DFT results

Pd diffusing along the Cu(111)/TiN(111) CSL interface (Ti termination), 4:3 lattice match, 30° rotation, strains of -2.4% and -2.4% in TiN | r²SCAN (remark: this method missed its lab check; an idealized interface) | migration barrier of the Pd_Cu–V_Cu complex in the [-101] direction: 0.68 eV | migration barrier of the Pd_Cu–V_Cu complex in the [1-21] direction: 0.68 eV